r2SCAN+rVV10 predicts that palladium vanadium telluride (PdV2Te6) (space group C2/m) has a mean Bader charge (Pd) of -0.16 e, a mean Bader charge (V) of 1.11 e and a mean Bader charge (Te) of -0.34 e.
r²SCAN predicts that HfZr3C2Sb2 (space group P3m1) has a mean Bader charge (Hf) of 1.72 e, a mean Bader charge (Zr) of 1.64 e, a mean Bader charge (C) of -2.23 e and a mean Bader charge (Sb) of -1.10 e.
r²SCAN predicts that FeCo2Zn (space group P4/mmm) has a mean Bader charge (Fe) of 0.31 e, a mean Bader charge (Co) of -0.19 e and a mean Bader charge (Zn) of 0.07 e.
r²SCAN predicts that the Co-Ni-Rh compound CoNi2Rh (space group I4/mmm) has a mean Bader charge (Co) of 0.33 e, a mean Bader charge (Ni) of 0.03 e and a mean Bader charge (Rh) of -0.39 e.
r²SCAN gives the Y-Mg-Ni compound YMg4Ni (space group Pmma) a mean Bader charge (Y) of 1.29 e, a mean Bader charge (Mg) of 0.81 e and a mean Bader charge (Ni) of -4.30 e.
r2SCAN+rVV10 gives sodium plutonium bromide (NaPuBr4) (space group C2/m) a mean Bader charge (Na) of 0.88 e, a mean Bader charge (Pu) of 1.91 e and a mean Bader charge (Br) of -0.70 e.
r²SCAN predicts that the Y-Mg-Ag compound YMg4Ag (space group P-62m) has a mean Bader charge (Y) of 1.33 e, a mean Bader charge (Mg) of 0.53 e and a mean Bader charge (Ag) of -3.30 e.
r2SCAN+rVV10 predicts that ScPSe2S2 (space group P-1) has a mean Bader charge (Sc) of 1.83 e, a mean Bader charge (P) of 1.00 e, a mean Bader charge (Se) of -0.54 e and a mean Bader charge (S) of -0.88 e.
r²SCAN predicts that barium platinum ruthenium oxide (Ba2Pt3RuO12) (space group R-3m) has a mean Bader charge (Ba) of 1.70 e, a mean Bader charge (Pt) of 1.84 e, a mean Bader charge (Ru) of 2.30 e and a mean Bader charge (O) of -0.93 e.
r²SCAN gives the La-Mg-Zn compound La3MgZn (space group Cmcm) a mean Bader charge (La) of 0.60 e, a mean Bader charge (Mg) of -0.46 e and a mean Bader charge (Zn) of -1.34 e.
r2SCAN+U gives potassium strontium uranium oxide (KSr2UO5) (space group Immm) a mean Bader charge (K) of 0.86 e, a mean Bader charge (Sr) of 1.59 e, a mean Bader charge (U) of 2.74 e and a mean Bader charge (O) of -1.35 e.
r²SCAN gives lanthanum copper zinc silicide (La2Cu4ZnSi3) (space group P-4m2) a mean Bader charge (La) of 1.52 e, a mean Bader charge (Cu) of -0.41 e, a mean Bader charge (Zn) of 0.00 e and a mean Bader charge (Si) of -0.46 e.
r2SCAN+rVV10 predicts that C10H8BrN3O2 (space group P-1) has a mean Bader charge (C) of 0.26 e, a mean Bader charge (H) of 0.07 e, a mean Bader charge (O) of -0.51 e, a mean Bader charge (N) of -0.76 e and a mean Bader charge (Br) of 0.13 e.
r2SCAN+rVV10 gives Au2RbSbSe4 (space group I222) a mean Bader charge (Rb) of 0.83 e, a mean Bader charge (Au) of -0.02 e, a mean Bader charge (Sb) of 1.17 e and a mean Bader charge (Se) of -0.49 e.
r²SCAN predicts that the Sc-Pd-Pt-Al compound ScPdPtAl (space group F-43m) has a mean Bader charge (Sc) of 1.66 e, a mean Bader charge (Pd) of -1.14 e, a mean Bader charge (Pt) of -2.12 e and a mean Bader charge (Al) of 1.60 e.
r²SCAN predicts that CeK2Si6O15 (space group C2/c) has a mean Bader charge (K) of 0.89 e, a mean Bader charge (Ce) of 2.51 e, a mean Bader charge (Si) of 3.34 e and a mean Bader charge (O) of -1.62 e.
r²SCAN predicts that the Y-Cr-Ga compound Y4CrGa12 (space group Im-3m) has a mean Bader charge (Y) of 1.57 e, a mean Bader charge (Cr) of 0.46 e and a mean Bader charge (Ga) of -0.56 e.
r2SCAN+rVV10 predicts that calcium yttrium silver telluride (CaYAgTe3) (space group C2/m) has a mean Bader charge (Ag) of 0.07 e, a mean Bader charge (Ca) of 1.49 e, a mean Bader charge (Y) of 1.85 e and a mean Bader charge (Te) of -1.14 e.
r²SCAN predicts that ErB2C2 (space group P4/mbm) has a mean Bader charge (Er) of 1.81 e, a mean Bader charge (B) of 1.74 e and a mean Bader charge (C) of -2.64 e.
r2SCAN+rVV10 gives thallium lanthanum chloride (TlLa7Cl12) (space group R-3) a mean Bader charge (Tl) of -1.92 e, a mean Bader charge (La) of 1.62 e and a mean Bader charge (Cl) of -0.78 e.
r²SCAN predicts that UCs2As2O9 (space group Pmmn) has a mean Bader charge (Cs) of 0.92 e, a mean Bader charge (U) of 3.08 e, a mean Bader charge (As) of 2.79 e and a mean Bader charge (O) of -1.17 e.
r²SCAN predicts that the Sr-Mg-Ga-Al compound SrMgGa2Al (space group I-4m2) has a mean Bader charge (Sr) of 1.35 e, a mean Bader charge (Mg) of 1.47 e, a mean Bader charge (Ga) of -1.66 e and a mean Bader charge (Al) of 0.51 e.
r²SCAN predicts that the Ti-Mo compound TiMo5 (space group Cmmm) has a mean Bader charge (Ti) of 1.17 e and a mean Bader charge (Mo) of -0.23 e.
r²SCAN gives the Nb-Ga-Al compound NbGa2Al (space group I4/mmm) a mean Bader charge (Nb) of 0.11 e, a mean Bader charge (Ga) of -0.42 e and a mean Bader charge (Al) of 0.73 e.
r2SCAN+rVV10 gives K2AgTaTe4 (space group Fddd) a mean Bader charge (K) of 0.83 e, a mean Bader charge (Ag) of 0.05 e, a mean Bader charge (Ta) of 1.39 e and a mean Bader charge (Te) of -0.77 e.
r2SCAN+rVV10 gives rubidium silver magnesium chloride (Rb2AgMgCl5) (space group Cmc2_1) a mean Bader charge (Rb) of 0.86 e, a mean Bader charge (Ag) of 0.54 e, a mean Bader charge (Mg) of 1.74 e and a mean Bader charge (Cl) of -0.80 e.
r²SCAN predicts that MoNiPt (space group Imm2) has a mean Bader charge (Mo) of 0.90 e, a mean Bader charge (Ni) of -0.08 e and a mean Bader charge (Pt) of -0.82 e.
r2SCAN+U+rVV10 predicts that MnICl3 (space group P21/c) has a mean Bader charge (Mn) of 1.56 e, a mean Bader charge (I) of 0.21 e and a mean Bader charge (Cl) of -0.59 e.
r²SCAN predicts that the Pd-Al-Sn compound Pd12AlSn3 (space group P4/mmm) has a mean Bader charge (Pd) of -0.36 e, a mean Bader charge (Al) of 1.72 e and a mean Bader charge (Sn) of 0.87 e.
r2SCAN+U gives KCe(SO4)2·H2O (space group P21/c) a mean Bader charge (K) of 0.91 e, a mean Bader charge (Ce) of 2.34 e, a mean Bader charge (H) of 0.63 e, a mean Bader charge (S) of 4.08 e and a mean Bader charge (O) of -1.41 e.
r2SCAN+U predicts that K2Cr(CO3)(PO4) (space group P21/m) has a mean Bader charge (K) of 0.88 e, a mean Bader charge (Cr) of 1.93 e, a mean Bader charge (C) of 2.37 e, a mean Bader charge (P) of 3.87 e and a mean Bader charge (O) of -1.42 e.
r2SCAN+rVV10 gives ZnNa2GeSe4 (space group I-4) a mean Bader charge (Na) of 0.86 e, a mean Bader charge (Zn) of 0.82 e, a mean Bader charge (Ge) of 1.07 e and a mean Bader charge (Se) of -0.90 e.